First-principles data

Si(100)-(2×1), with one H on each dimer atom, Sb atom (in C4H12N2Sb; bonded to 2 N, and to Si of the surface) of the adsorbed product of the step Si-H* + Sb(NMe2)3 → Si-Sb(NMe2)2* + HNMe2, coverage 0.85 per nm²
functional: PBEsol ΔSCF on r2SCAN+rVV10 geometries
remark: its lab check passed, but had no case like this; its calibration, in a metal, may not carry over; the product may have lower forms; less sure, as electrons probably drifted into a level that the hole pulls down
Sb 3d5/2 BE (vs. E_vac of the adsorbate-free surface, one-point calibration to experiment): 533.30 eV

silanol-terminated SiO₂ (α-cristobalite, (101) face) with 4.9 single ≡Si–OH sites per nm², Sb atom (in C5H14OSbSeSi; bonded to O and Se, and to O of the surface) of the adsorbed product of the step O-Sb(OEt)2* + Se(SiMe3)2 → O-Sb(OEt)(Se(SiMe3))* + SiMe3(OEt) (earlier: Sb(OEt)3 binds at O-H and loses OEt as EtOH), coverage 0.61 per nm²
functional: r2SCAN ΔSCF on r2SCAN+rVV10 geometries
remark: its lab check passed, but had no case like this; its calibration, in a metal, may not carry over; the product may have lower forms; less sure, as electrons probably drifted into a level that the hole pulls down
Sb 3d5/2 BE (vs. E_vac of the adsorbate-free surface, one-point calibration to experiment): 535.87 eV